Simulation summary

Calculations on hexagonal CaPdO3 (No. 186) (lattice parameters set to CaNiO3 values) with HSE06 yield an avg. NN distance rNN of 2.027 Å and an average of the 6 shortest interatomic distances from the Pd site of 1.942 Å. Calculations on cubic Cu3Mg (No. 221) (lattice parameters set to Cu3Ag values) with PBEsol yield an avg. NN distance rNN of 2.627 Å and an average of the 12 shortest interatomic distances from the Mg site of 2.627 Å.